Calculated properties

According to optB88-vdW//r2SCAN+rVV10, the reaction MoCl5 → MoCl4* + Cl* at a full inhibitor layer of 3-hexyne (bound by hexyne → C6H9* + ½ H2; 3.0 per nm²) on bare Pt(111) (1.67 nm² cell) (remark: not checked against measurements; a surface atom is drawn up, over an unknown barrier) has a reaction energy (from the separated reactants to the adsorbed products) of 0.13 eV.

According to RPBE//rev-vdW-DF2, the H-transfer step from adsorbed CH3CHCHCH2 to the Mo(110) surface, CH3CHCHCH2* → CH2CHCHCH2* + H* (remark: not checked against measurements) has a reaction energy (each species adsorbed separately) of -0.40 eV.

According to rev-vdW-DF2, CH3NH2(a) → CH3NH(a) + H(a) on Al3Sc(111)-Al/Sc (remark: not checked against measurements) has a reaction energy (each species adsorbed separately) of -0.32 eV.

At the RPBE//rev-vdW-DF2 level, HCOOH* → CHOH* + O* on Ru(0001) already carrying 9.8 × 10¹⁴ CO/cm² (1.02 nm² cell) (remark: not checked against measurements) shows a reaction energy (each species adsorbed separately) of 0.52 eV.

According to ωB97M-V//r2SCAN+rVV10 with a CCSD(T) cluster correction, the reaction O-H* + SiHCl3 → O-SiHCl2* + HCl on amorphous SiO2 with 4.1 OH per nm² (1.45 nm² cell) (remark: not checked against measurements; one patch of a glass that a learned potential made; the reference surface relaxed to a lower form; the slab has a lower form) has a reaction energy (from the separated reactants to the adsorbed products) of -0.74 eV, a reaction energy (from the separated reactants to the separated products) of -0.39 eV and a desorption energy of the gaseous product of 0.35 eV.

At the optB88-vdW//rev-vdW-DF2 level, the surface reaction cyclo[CH2CH2CHCHCH](ads) → CpH(ads) + H(ads) on Ir(111) (remark: not checked against measurements) shows a reaction energy (each species adsorbed separately) of -0.43 eV.

According to HSE06-D3(BJ)//r2SCAN+rVV10, the reaction SiCl2(g) → SiCl2* (addition to dangling bonds; one Si atom bonds to the bare site) at a bare C atom on otherwise H-passivated 4H-SiC(000-1) (a neighbouring C bears H, 0.98 nm² cell) (remark: not checked against measurements) has a reaction energy (from the separated reactants to the product) of -2.82 eV.

At the rev-vdW-DF2//r2SCAN+rVV10 level, the reaction AsH3(g) → AsH2* + H* (dissociative adsorption) at the two atoms of one dimer (bare Si and bare Si) on clean Si(001)-2x1, one subsurface Ga just under the site (2.36 nm² cell) (remark: not checked against measurements) shows a reaction energy (from the separated reactants to the product) of -2.20 eV.

According to rev-vdW-DF2, the reaction Pt(CH3)3(Cp)* → Pt(CH3)3* + (Cp)* on Si-terminated PtSi(011) (axes b < a < c) (remark: this method puts whole depositions too far uphill) has a reaction energy (each species adsorbed separately) of -1.96 eV.

According to rev-vdW-DF2, Al(N(CH3)2)3Cl* → Al(N(CH3)2)2Cl* + N(CH3)2* on the Al-terminated RuAl(100) surface (remark: this method puts whole depositions too far uphill) has a reaction energy (each species adsorbed separately) of -0.11 eV.

According to r2SCAN+rVV10, the reaction [S]* + Zr(NMe2)4 → NMe2* + [S]Zr(NMe2)3* (Zr(NMe2)4 = tetrakis(dimethylamido)zirconium) at a full inhibitor layer of butanethiol (bound by BuSH → C4H9* + S* + ½ H2; 2.7 per nm²) on W(110) (clean surface) (1.48 nm² cell) (remark: not checked against measurements) has a reaction energy (from the separated reactants to the adsorbed products) of -0.31 eV and a reaction energy (from the separated reactants to the separated products) of 4.25 eV.

At the optB88-vdW//rev-vdW-DF2 level, the reaction cyclo[C(CH2CH3)(SiH2)CHCHCHCH]* → (EtCp)* + SiH2* on Si-terminated CoSi2(111) (remark: not checked against measurements) shows a reaction energy (each species adsorbed separately) of -0.39 eV.

At the r2SCAN+rVV10//rev-vdW-DF2 level, the reaction AlH2(acac)* → AlH2* + acac* on Al-terminated θ-CuAl2(001) (acac: acetylacetonate) (remark: this method puts whole depositions too far uphill; the surface itself rearranges) shows a reaction energy (each species adsorbed separately) of 0.31 eV.

At the RPBE//rev-vdW-DF2 level, *NbH3 → *NbH2 + *H on NbSi2(10-12) (Si-terminated) (remark: this method puts whole depositions too far uphill; the surface itself rearranges) shows a reaction energy (each species adsorbed separately) of -0.35 eV.

At the optB88-vdW//rev-vdW-DF2 level, the reaction Si2H6* → 2 SiH3* on Ru/Si-terminated CsCl-type RuSi(110) (remark: not checked against measurements; an adsorbate has partly split) shows a reaction energy (each species adsorbed separately) of 0.00 eV.

At the r2SCAN+rVV10//rev-vdW-DF2 level, the reaction CFO* → CF* + O* on Cu(111) (remark: not checked against measurements) shows a reaction energy (each species adsorbed separately) of 1.16 eV.